Simulation summary

r2SCAN+rVV10 fit to orders, Monte Carlo predicts that Cl1 Cr1 N1 (Pmmn) has a magnetic transition temperature from a fit to the energies of spin configurations of 944 K.